Simulation summary

At the SOGGA level, a neutral ruthenium-site vacancy (next to 4 Pt and 8 Ru) in orthorhombic Pt3Ru5 in Cmm2 (supercell of 32 atoms) shows an electronic DOS in a window of about ±0.4 eV centered on the Fermi energy of 1.197 states/eV per atom.